- reduced-density amorphous InGaZnO4 (ρ = 5.24 g cm⁻³), O atom (neighbours Ga at 1.88 Å (which has 4 O), In at 1.99 Å (4 O), Zn at 2.01 Å (4 O)), defect-free quenched configuration #3, spectral broadening 1 eV, measured ZnO peak used as the energy calibration standard: LAK with a full core hole on r2SCAN geometries (remark: such values missed their lab check; a learned potential made the glass) O K-edge onset energy (σ = 0.25 Mb) 530.49 eV, normalized first moment of the O K-edge XAS spectrum over 528–548 eV 538.63 eV, O K-edge XAS peak position (1st of 3 peaks) 530.9 eV, O K-edge NEXAFS peak energy (2nd peak out of 3) 535.5 eV, E_peak (O K-edge absorption, peak 3 of 3) 543.2 eV